Calculated properties

Q: What does LAK on r2SCAN geometries give for cubic BN (F-43m) with a 3.12% Mg fraction on the B sublattice (2.7×10²¹ cm⁻³) (non-SOC calculation, ordered array of neutral impurities, host at its undoped r2SCAN lattice constants) (remark: not checked against measurements; its carriers are neither clearly free nor bound; the valence band edge is ill-defined)?
A: The theoretical mean height above the valence band edge of the minority-spin impurity band in the forbidden gap is 0.17 eV, the theoretical onset of the impurity band in the gap (minority spin, VBM set to zero) is 0.06 eV, the theoretical highest energy of the dopant-induced gap band in the minority spin channel with respect to the VBM is 0.36 eV, the minority-spin (↓) in-gap IB filling is 53 %, the in-gap IB weight on Mg (minority spin, ↓) is 5 % and the weight of the minority-spin in-gap impurity band on the neighbors of Mg is 41 %.

Q: What does TASK on r2SCAN geometries give for Ge-doped InAlP₂ (P-4m2, 6.25% of In sites substituted, 6.8×10²⁰ cm⁻³) (ordered-alloy model without spin-orbit coupling, periodic arrangement of neutral dopant atoms, undoped bulk r2SCAN cell dimensions) (remark: not checked against measurements)?
A: The theoretical mean height above the valence band edge of the minority-spin impurity band in the forbidden gap is 2.28 eV, the theoretical onset of the impurity band in the gap (minority spin, VBM set to zero) is 2.06 eV, the theoretical highest energy of the dopant-induced gap band in the minority spin channel with respect to the VBM is 2.37 eV, the minority-spin (↓) in-gap IB filling is 1 %, the in-gap IB weight on Ge (minority spin, ↓) is 27 % and the weight of the minority-spin in-gap impurity band on the neighbors of Ge is 40 %.

Task: estimate the LAK on r2SCAN geometries result for Si (Fd-3m) with Zn on 0.781% of the Si sites (3.9×10²⁰ cm⁻³) (periodic array of neutral dopants, at the undoped r2SCAN lattice, no spin-orbit coupling) (remark: not checked against measurements; its carriers are neither clearly free nor bound; the valence band edge is ill-defined).
Answer: theoretical mean height above the valence band edge of the minority-spin impurity band in the forbidden gap 0.14 eV, theoretical onset of the impurity band in the gap (minority spin, VBM set to zero) -0.03 eV, theoretical highest energy of the dopant-induced gap band in the minority spin channel with respect to the VBM 0.31 eV, minority-spin (↓) in-gap IB filling 33 %, in-gap IB weight on Zn (minority spin, ↓) 15 % and weight of the minority-spin in-gap impurity band on the neighbors of Zn 26 %